OH-terminated α-cristobalite SiO₂(101) with 4.9 OH nm⁻² as single silanols, reaction La-O-H* + SiH(NMe2)3 → La-O-SiH(NMe2)2* + HNMe2 (next cycle's ligand exchange; following O-H* + LaCp3 → O-La(C5H5)2* + CpH and then O-La(C5H5)2* + H2O → O-La(C5H5)(OH)* + CpH and then O-La(C5H5)(OH)* + H2O → O-La(OH)2* + CpH; the grafted La is bonded to two O and two OH of the surface), lateral cell size 1.63 nm² / r²SCAN+rVV10 (remark: the reference surface relaxed to a lower form; the starting fragment isn't quite the equation's) / change in the cell's outward dipole (after the step, with any gaseous product gone, from the surface before the step) 0.56 e Å